First-principles data

- SnHfSiGeO7 (P1): r²SCAN frequency of the highest optical mode at Γ in the computed cell 953.5 cm-1
- NaAlHfPbO6 (R3, rhombohedral): PBEsol frequency of the highest optical mode at Γ in the computed cell 714.3 cm-1, ΔE_mix vs. R3 NaAlPb2O6 and R3 NaAlHf2O6 9.091 meV atom⁻¹
- Cs4Rb2OTe2 (C2/m): r²SCAN+D3(BJ)-ATM frequency of the highest optical mode at Γ in the computed cell 241.8 cm-1, ΔE_mix vs. P-3m1 Cs6OTe2 and P-3m1 Rb6OTe2 5.814 meV atom⁻¹
- MgZrTiO5 (Cmc2_1, orthorhombic): r²SCAN frequency of the highest optical mode at Γ in the computed cell 755.4 cm-1, ΔE_mix vs. Cmcm MgTi2O5 and Cmcm MgZr2O5 15.05 meV atom⁻¹
- ZnCdN4F4 (C2/m): r²SCAN+D3(BJ) (remark: doubtful: the result may have an error that comes from the set-up or the analysis) frequency of the highest optical mode at Γ in the computed cell 2417 cm-1
- RbNaAg4Au2S4 (C2/m, monoclinic): HSE06 frequency of the highest optical mode at Γ in the computed cell 353.5 cm-1
- K2PtS2 (Immm, orthorhombic): r²SCAN frequency of the highest optical mode at Γ in the computed cell 351.4 cm-1
- ScGaS3 (P2_1/m, monoclinic): HSE06+D3 frequency of the highest optical mode at Γ in the computed cell 410.9 cm-1